Q: What does r2SCAN+SOC give for tetragonal HfRh₂Al₅ intermetallic (space group I4/mmm, No. 139) (remark: doubtful: it includes the strain energy of another functional's geometry)?
A: The formation energy from the elements is -0.8 eV atom⁻¹.

Task: estimate the GGA-PBEsol result for Mg-site In in cubic Mg₄LaY intermetallic (space group F-43m, No. 216) (substitution level 1/32).
Answer: energy of substitution -0.9 eV